| Crystal | Symmetry | Case | Functional | Result |
|---|---|---|---|---|
| AlIn2P2As | P3m1 | - | r2SCAN | m_e* 0.10 mₑ |
| GaAl2PAs2 | Immm | external pressure of 2 GPa | PBE | electronic DOS in a window of about ±0.2 eV centered on the Fermi energy 0.382 states/eV per atom |